With r2SCAN meta-GGA, we obtain for IrHfAcO6 [P312] an in-plane (ab) hole effective mass of 10 m_e and a mh* along c of 17 m_e. With r2SCAN meta-GGA, we obtain for α-AgGaO2 [R-3m] an in-plane (ab) hole effective mass of 0.93 m_e and a mh* along c of 1.1 m_e. With r2SCAN+rVV10, we obtain for TlLiCsSb [R3m] an in-plane (ab) hole effective mass of 0.74 m_e and a mh* along c of 0.27 m_e. Calculations on PdFr2F4 [P4/mmm] with r2SCAN meta-GGA yield a mh* along c of 1.0 m_e. Calculations on Na3La2B3O9 [Amm2] with r2SCAN meta-GGA yield an a-axis hole mass mh,a of 2.8 m_e, a hole mass along the b-axis of 6.9 m_e and a mh* along c of 14 m_e. With r2SCAN+rVV10, we obtain for C24H22CuN4O8 [P-1] a hole effective mass mh* at 2° from [100] of 29 m_e. With r2SCAN+rVV10, we obtain for YbSnI4 [P2/m] a hole mass along the b-axis of 18 m_e. With r2SCAN+rVV10, we obtain for Rb3PS4 [Pnma] a hole mass along the b-axis of 3.3 m_e, an a-axis hole mass mh,a of 3.7 m_e and a mh* along c of 7.4 m_e. With r2SCAN+U+rVV10, we obtain for CrSrCs2I6 [C2/m] a hole effective mass mh* at 2° from [100] of 1.9 m_e, a hole mass along the b-axis of 8.1 m_e and a hole effective mass at 2 degrees from the direction perpendicular to the ab plane of 9.0 m_e. Calculations on Mn3Na2Cl8 [R-3m] with r2SCAN+U yield an in-plane (ab) hole effective mass of 2.5 m_e. With r2SCAN meta-GGA, we obtain for alpha-NpNa2O4 a hole mass along the b-axis of 21 m_e and an a-axis hole mass mh,a of 24 m_e. With r2SCAN+rVV10, we obtain for Ga2MgTe4 [R-3m] an in-plane (ab) hole effective mass of 1.0 m_e and a mh* along c of 39 m_e. Calculations on LuBaF5 [C2/c] with r2SCAN meta-GGA yield a hole mass 12° off [10−1] of 19 m_e and a hole mass 3° off [101] of 27 m_e. Calculations on PuBrF2 [Cmcm] with r2SCAN meta-GGA yield a mh* along c of 21 m_e and a hole mass along the b-axis of 30 m_e. Calculations on BaTcBr6 [C2/m] with r2SCAN+rVV10 yield a hole mass along the b-axis of 0.95 m_e, a hole mass 13° off [10−1] of 1.0 m_e and an effective mass of holes in the [101] direction of 3.2 m_e. Calculations on KSrSmBr6 [P-31c] with r2SCAN+rVV10 yield an in-plane (ab) hole effective mass of 10 m_e and a mh* along c of 1.2 m_e. With r2SCAN+rVV10, we obtain for AlYS3 [Ama2] a hole mass along the b-axis of 0.90 m_e, an a-axis hole mass mh,a of 2.9 m_e and a mh* along c of 6.0 m_e. Calculations on Na3SiH7 [C2/m] with r2SCAN meta-GGA yield a hole mass 2° off [101] of 1.2 m_e, a hole mass along the b-axis of 1.8 m_e and a hole mass 15° off [10−1] of 1.9 m_e. With r2SCAN meta-GGA, we obtain for AlBa3HO4 [Pnma] a hole mass along the b-axis of 2.8 m_e, a mh* along c of 4.2 m_e and an a-axis hole mass mh,a of 5.0 m_e. With r2SCAN+U, we obtain for VMnNaO4 [Pnma] a hole mass along the b-axis of 12 m_e and an a-axis hole mass mh,a of 37 m_e. Calculations on C29H20CoN2O3P [C2] with r2SCAN+rVV10 yield a hole mass along the b-axis of 18 m_e. With r2SCAN meta-GGA, we obtain for Na2HPO3 [P21/c] a hole mass along the b-axis of 11 m_e, a hole effective mass mh* at 18° from [100] of 14 m_e and a hole effective mass at 18 degrees from the direction perpendicular to the ab plane of 26 m_e. With r2SCAN meta-GGA, we obtain for ordered Cd0.2Zn0.8O [I-4m2] an in-plane (ab) hole effective mass of 1.9 m_e and a mh* along c of 2.0 m_e. Calculations on Rb4TlI5 [Immm] with r2SCAN+rVV10 yield a hole mass along the b-axis of 0.43 m_e and an a-axis hole mass mh,a of 7.8 m_e.